Th4N2Sb2SO (C222, No. 21)
functional: MACE-MPA-0 (machine-learned potential)
remark: without LO-TO splitting
highest optical phonon frequency at Γ: 465 cm^-1

KHgPS4 (I-4)
functional: PET-MAD-S 1.6+D3(BJ) (machine-learned potential)
remark: doubtful: it relaxed to a cell whose proportions differ from the given one's by over 8%; without LO-TO splitting
highest optical phonon frequency at Γ: 527 cm^-1

MnCoNi4 (Pmmm, No. 47)
functional: MEAM (force field)
remark: without LO-TO splitting
highest optical phonon frequency at Γ: 309 cm^-1

Rh4Ni (R-3m, No. 166)
functional: PBEsol
remark: without LO-TO splitting
highest optical phonon frequency at Γ: 271 cm^-1

Cs3LuF6 (Fm-3m, No. 225)
functional: PET-MAD-S 1.6 (machine-learned potential)
remark: without LO-TO splitting
highest optical phonon frequency at Γ: 499 cm^-1

Hg2Be4S3Se3 (P3m1)
functional: MACE-MPA-0+D3(BJ) (machine-learned potential)
remark: without LO-TO splitting
highest optical phonon frequency at Γ: 608 cm^-1

Cu5Al3 (P3m1, No. 156)
functional: r2SCAN
remark: without LO-TO splitting
highest optical phonon frequency at Γ: 349 cm^-1

Sr7Bi3O2 (I4/mmm, No. 139)
functional: r2SCAN
remark: without LO-TO splitting
highest optical phonon frequency at Γ: 285 cm^-1

BeTl2PbTe4 (Fmm2, No. 42)
functional: PET-OMat-S (machine-learned potential)
remark: without LO-TO splitting
highest optical phonon frequency at Γ: 395 cm^-1

Fe3SnSe2 (P63/mmc, No. 194)
functional: LDA
remark: without LO-TO splitting
highest optical phonon frequency at Γ: 337 cm^-1

MgCu2SnSe4 (I-4, No. 82)
functional: PET-OMAD-S (machine-learned potential)
remark: without LO-TO splitting
highest optical phonon frequency at Γ: 279 cm^-1

CaIn2CdCl6 (R3, No. 146)
functional: PET-OMAD-S (machine-learned potential)
remark: without LO-TO splitting
highest optical phonon frequency at Γ: 266 cm^-1

Ag2Zn3Ga3 (R32)
functional: PBEsol
remark: without LO-TO splitting
highest optical phonon frequency at Γ: 257 cm^-1

CoNi2Pd (P4/mmm, No. 123)
functional: PBEsol
remark: without LO-TO splitting
highest optical phonon frequency at Γ: 278 cm^-1

C2H5N7O4 (P21/c, No. 14), at 0.5 GPa
functional: HSE06+D3(BJ)
remark: without LO-TO splitting
highest optical phonon frequency at Γ: 3467 cm^-1

Ta2Ti5 (C2/m)
functional: SevenNet-0 (machine-learned potential)
remark: without LO-TO splitting
highest optical phonon frequency at Γ: 149 cm^-1

Al2AgCu4 (R3m, No. 160)
functional: SevenNet-0 (machine-learned potential)
remark: without LO-TO splitting
highest optical phonon frequency at Γ: 338 cm^-1

Sc2Si4O11 (P-1, No. 2)
functional: MACE-MPA-0+D3(BJ) (machine-learned potential)
remark: without LO-TO splitting
highest optical phonon frequency at Γ: 1024 cm^-1

NaO2Cl (Cmcm, No. 63)
functional: SevenNet-0 (machine-learned potential)
remark: doubtful: it relaxed to a cell whose proportions differ from the given one's by over 8%; without LO-TO splitting
highest optical phonon frequency at Γ: 780 cm^-1

La3In2Ge4 (C2/m, No. 12)
functional: PET-OMAD-S (machine-learned potential)
remark: without LO-TO splitting
highest optical phonon frequency at Γ: 186 cm^-1

Cr4Al (I4/m, No. 87)
functional: PET-OMat-S (machine-learned potential)
remark: without LO-TO splitting
highest optical phonon frequency at Γ: 387 cm^-1

Ga2B2P3Sb (R3m, No. 160)
functional: PET-MAD-S 1.6 (machine-learned potential)
remark: without LO-TO splitting
highest optical phonon frequency at Γ: 747 cm^-1

C7H13Cl2N (P212121, No. 19), at 1 GPa
functional: rVV10
remark: without LO-TO splitting
highest optical phonon frequency at Γ: 3062 cm^-1

Hg3Zn3Se4Te2 (Cm, No. 8)
functional: PET-MAD-S 1.6+D3(BJ) (machine-learned potential)
remark: without LO-TO splitting
highest optical phonon frequency at Γ: 213 cm^-1